At the HSE06 level, Mo substituting for Al in α-Al<sub>2</sub>O<sub>3</sub> (R-3c) (q = +3) shows a Mo self-force constant along the softest principal axis of 38.3 eV/Å², a middle eigenvalue of the on-site force-constant matrix of Mo of 46.6 eV/Å² and a Mo self-force constant along the stiffest principal axis of 46.6 eV/Å². According to HSE06, Mo on Hf's site in monoclinic HfO2 (P21/c) (charge +2) has a Mo self-force constant along the softest principal axis of 34.4 eV/Å², a middle eigenvalue of the on-site force-constant matrix of Mo of 36.7 eV/Å² and a Mo self-force constant along the stiffest principal axis of 38.8 eV/Å².